We ran DFT-PBEsol on Cu-site Zn (site 1 of 2) in Cu4InGa3O8 (P2/m) (substitution level 1/8) and found that its substitutional energy is 0.1 eV.
We ran DFT (LDA) on O-site Cl (4-fold site) in H2FeSO5 (C2/c) (substitution level 1/20) and found that its substitutional energy is 3.9 eV.
We ran DFT-PBEsol on C-site N (site 5 of 5) in Hf2Si3C5 (P3m1) (substitution level 1/15) and found that its substitutional energy is -1.0 eV.
When Ga substituting for Si in ZnSiN2 (R3m) (under -1.6% of biaxial strain in the (0001) plane (on the ordered crystal's own axes), 1 in 7) is calculated with DFT-PBE, the substitutional energy is 1.0 eV.
When P-site As in NbPO5 (niobium oxide phosphate) (P4/nmm) (substitution level 1/4) is calculated with DFT-PBEsol (remark: doubtful), the substitutional energy is 4.3 eV.
When Sb-site Ge in NiSb2O4 (P42/mbc) (substitution level 1/8) is calculated with DFT-PBE (remark: not the ground state; doubtful: it includes the strain energy of another functional's geometry), the substitutional energy is -0.1 eV.
When Si-site In (site 2 of 5) in Ge9Si5 (Cm) (substitution level 1/15) is calculated with DFT-PBE (remark: doubtful: it includes the strain energy of another functional's geometry), the substitutional energy is 0.6 eV.
We ran DFT-r2SCAN on Bi substituting for Te (next to 1 Ti and 2 V) in a sheet of TiVTe4 (1 in 24) (remark: doubtful: it includes the strain energy of another functional's geometry) and found that its substitutional energy is 1.2 eV.
When Sb-site Zn in rhombohedral antimony(III) iodide (substitution level 1/8) is calculated with PET-MAD-S 1.6+D3(BJ) (machine-learned potential), the substitutional energy is -0.5 eV.
When O-site N (site 4 of 5) in LaP3O9 (lanthanum polyphosphate) (C2221) (substitution level 1/18) is calculated with DFT-PBEsol, the substitutional energy is 5.3 eV.
When Br substituting for Se (4-fold site) in CsAg4Se3 (P4/mmm) (1 in 12) is calculated with DFT-PBEsol (remark: doubtful: it includes the strain energy of another functional's geometry), the substitutional energy is -1.1 eV.
We ran DFT-PBEsol on Si-site Ge in tetragonal diplatinum silicide (substitution level 1/8) and found that its substitutional energy is 1.1 eV.
We ran DFT-PBEsol on Ge-site In in ordered Si0.875Ge0.125 (Cm) (substitution level 1/4) (remark: doubtful: it includes the strain energy of another functional's geometry) and found that its substitutional energy is 1.2 eV.
We ran PET-MAD-S 1.6 (machine-learned potential) on Ge-site As in B20 cobalt monogermanide (substitution level 1/16) and found that its substitutional energy is 0.4 eV.
When C substituting for N in Hf3ZnN (Cmcm) (1 in 6) is calculated with SevenNet-l3i5 (machine-learned potential), the substitutional energy is 1.6 eV.
We ran DFT (LDA) on C-site P in Ti2CN (R-3m) (substitution level 1/7) (remark: doubtful: it includes the strain energy of another functional's geometry) and found that its substitutional energy is 1.6 eV.
When Ge-site P (site 8 of 8) in ordered Sn0.0625Si0.4375Ge0.5 (P1) (substitution level 1/16) is calculated with DFT-PBE (remark: doubtful), the substitutional energy is 0.3 eV.
We ran optB88-vdW on Cl substituting for Te (site 3 of 4) in WTe2 (Pmn21) (1 in 16) (remark: doubtful: it includes the strain energy of another functional's geometry) and found that its substitutional energy is -0.8 eV.
When Sn-site Bi in SnGeBr2I2 (P2/m) (substitution level 1/4) is calculated with DFT (LDA) (remark: doubtful: it includes the strain energy of another functional's geometry), the substitutional energy is 1.2 eV.
We ran DFT (LDA) on N-site O (next to 6 Mo) in ordered W0.25Mo0.75N (P-6m2) (substitution level 1/16) and found that its substitutional energy is -0.4 eV.
When Sn-site Tl in ordered Sn0.125Ge0.625Si0.25 (P3m1) (substitution level 1/4) is calculated with DFT-r2SCAN, the substitutional energy is 0.7 eV.
We ran DFT-PBE on B substituting for C in LiC (Immm) (under -1.5% of biaxial strain in the (100) plane, 1 in 16) and found that its substitutional energy is 2.6 eV.
When Pt-site Bi in CdPtF6 (R-3) (substitution level 1/4) is calculated with DFT (LDA) (remark: doubtful: it includes the strain energy of another functional's geometry), the substitutional energy is -2.9 eV.
We ran PET-OMat-S (machine-learned potential) on Ni-site Pt in CaNiZnP2 (I-4m2) (substitution level 1/5) and found that its substitutional energy is -0.1 eV.
When Ge-site Al (4-fold site) in ordered Ge1.5Si1.5N4 (Imm2) (substitution level 1/6) is calculated with DFT-PBE (remark: doubtful: it includes the strain energy of another functional's geometry), the substitutional energy is -1.0 eV.
When Te-site Br in TlGaSeTe (R3m) (substitution level 1/7) is calculated with PBEsol+D3(BJ) (remark: doubtful: it includes the strain energy of another functional's geometry), the substitutional energy is 0.1 eV.
When S substituting for N (next to 3 Nb and 3 Ta) in Ta2NbN3 (P-6m2) (1 in 12) is calculated with DFT-PBE, the substitutional energy is 2.4 eV.
When Si substituting for P in Al4PAsSb2 (R3m) (1 in 4) is calculated with PET-OMat-S (machine-learned potential), the substitutional energy is 1.5 eV.
We ran RPBE on Ti-site Sn in rhombohedral barium titanium oxide (substitution level 1/7) (remark: doubtful: it includes the strain energy of another functional's geometry) and found that its substitutional energy is 5.4 eV.
When S-site As in a sheet of TiS2 (titanium(IV) sulfide) (substitution level 1/24) is calculated with PET-MAD-S 1.6 (machine-learned potential), the substitutional energy is 2.4 eV.
We ran DFT-PBE on La-site Na in CsCl-type LaHg (Pm-3m) (substitution level 1/16) and found that its substitutional energy is 0.4 eV.
When Se-site I (next to 3 Hf) in TaHfSe4 (P-6m2) (substitution level 1/16) is calculated with DFT-PBE (remark: doubtful: it includes the strain energy of another functional's geometry), the substitutional energy is -0.2 eV.